tetragonal Sn2Ru2LaY (P4mm, no. 99), keeping the CaLaRu2Sn2 lattice by optB88-vdW => density of states within about 0.2 eV of the Fermi energy 0.739 states/eV per atom
cubic CuPd2Zn (Fm-3m, no. 225) by hybrid DFT (HSE06) => density of states within about 0.2 eV of the Fermi energy 0.122 states/eV per atom